Computed values

NiMn2Cl6 (P-1), transition: Curie by r2SCAN+U+rVV10 fit to orders, Monte Carlo => Curie temperature TC by total-energy mapping 62 K
Fe3NiLi2F12 (P2, monoclinic), transition: Curie by r2SCAN+U fit to orders, Monte Carlo => Curie temperature TC by total-energy mapping 80 K
Ca2CrOsO6 (P21/c), transition: Curie by r2SCAN+rVV10 fit to orders, Monte Carlo => Curie temperature TC by total-energy mapping 391 K
Mn4Ra3O9 (P-6m2, hexagonal), transition: Curie by r2SCAN+U fit to orders, Monte Carlo => Curie temperature TC by total-energy mapping 99 K
MnRhO3 (R3), transition: Curie by r2SCAN+U fit to orders, Monte Carlo => Curie temperature TC by total-energy mapping 425 K
low-temperature chromic iodide by r2SCAN+rVV10 fit to orders, Monte Carlo => Curie temperature TC by total-energy mapping 80 K [measured: CrI3 (phase not stated): Curie temperature = 61 K (bulk, approximate)]
W2VCrO8 (Cmmm, orthorhombic) by r2SCAN+U fit to orders, Monte Carlo => Curie temperature TC by total-energy mapping 133 K
népouite (1:1 nickel phyllosilicate) (P31m, trigonal), transition: Curie by r2SCAN+rVV10 fit to orders, Monte Carlo => Curie temperature TC by total-energy mapping 12 K
CoNiF6 (P2_1/c, monoclinic), transition: Curie by r2SCAN+U fit to orders, Monte Carlo => Curie temperature TC by total-energy mapping 142 K
FeCoLiO3 (C2/m, monoclinic), transition: Curie by r2SCAN+U fit to orders, Monte Carlo => Curie temperature TC by total-energy mapping 228 K
WCrO4 (Cmmm, orthorhombic) by r2SCAN+U fit to orders, Monte Carlo => Curie temperature TC by total-energy mapping 149 K
thiospinel magnesium thiochromite, transition: Curie by r2SCAN+rVV10 fit to orders, Monte Carlo => Curie temperature TC by total-energy mapping 94 K
KNiCrF6 (F-43m), transition: Curie by r2SCAN fit to orders, Monte Carlo => Curie temperature TC by total-energy mapping 120 K
FeIrF6 (R-3) by r2SCAN+U fit to orders, Monte Carlo => Curie temperature TC by total-energy mapping 8 K
chromium silicon tritelluride (CrSiTe3) (R-3, rhombohedral) by r2SCAN+rVV10 fit to orders, Monte Carlo => Curie temperature TC by total-energy mapping 66 K [measured: Curie temperature = 32 K]
VFeO3 (R-3, rhombohedral), transition: Curie by r2SCAN+U fit to orders, Monte Carlo => Curie temperature TC by total-energy mapping 545 K [measured: VFeO3 (phase not stated): Curie temperature = 445 K (approximate; small spontaneous net moment vanishes, vibrating coil magnetometer)]
Co2KF6 (F-43m, cubic), transition: Curie by r2SCAN+U fit to orders, Monte Carlo => Curie temperature TC by total-energy mapping 303 K
FeCsO2 (Cc, monoclinic), transition: Curie by r2SCAN+U fit to orders, Monte Carlo => Curie temperature TC by total-energy mapping 860 K
manganous bromide (MnBr2) (P-3m1, trigonal), transition: Curie by r2SCAN+rVV10 fit to orders, Monte Carlo => Curie temperature TC by total-energy mapping 113 K
Cr2Se2BrCl (P3m1, trigonal), transition: Curie by r2SCAN+rVV10 fit to orders, Monte Carlo => Curie temperature TC by total-energy mapping 269 K
nickel(III) fluoride (NiF3) (R-3, rhombohedral) by r2SCAN+U fit to orders, Monte Carlo => Curie temperature TC by total-energy mapping 83 K